First-principles data

DD-RSH-CAM run on galena (lead monosulfide), Ru_i defect (remark: a lower state may be missing; a charge may not be stable; this method missed its lab check on levels) finished: zero phonon line (electron capture at charge +2) = 0.31 eV
DD-RSH-CAM run on Mg3CdTe4 (magnesium cadmium telluride) (P-43m), Zr_Cd defect, chemically ordered alloy finished: zero phonon line (electron capture at charge +2) = 2.15 eV, relaxation energy (electron capture at charge +2) = 0.30 eV, mean phonon energy (electron capture at charge +2) = 26 meV, lower bound on the Huang Rhys factor (electron capture at charge +2) = 11.4, classical barrier to nonradiative capture (electron capture at charge +2) = 2.90 eV, emission peak if radiative (electron capture at charge +2) = 1.85 eV
HSE06 run on rhombohedral barium metatitanate, Pt_Ti defect (remark: a charge may not be stable) finished: zero phonon line (hole capture at charge -1) = 2.90 eV, relaxation energy (hole capture at charge -1) = 1.36 eV, mean phonon energy (hole capture at charge -1) = 72 meV, lower bound on the Huang Rhys factor (hole capture at charge -1) = 18.9, classical barrier to nonradiative capture (hole capture at charge -1) = 0.44 eV, emission peak if radiative (hole capture at charge -1) = 1.54 eV
r2SCAN with HSE06 band edges run on MgZnO2 (magnesium zinc oxide) (Pmc21), Sn_Zn defect, chemically ordered alloy (remark: an unsure finite-size correction) finished: zero phonon line (hole capture at charge +1) = 2.70 eV, relaxation energy (hole capture at charge +1) = 0.78 eV, mean phonon energy (hole capture at charge +1) = 69 meV, lower bound on the Huang Rhys factor (hole capture at charge +1) = 11.3, classical barrier to nonradiative capture (hole capture at charge +1) = 1.18 eV, emission width at 300 K (hole capture at charge +1) = 0.59 eV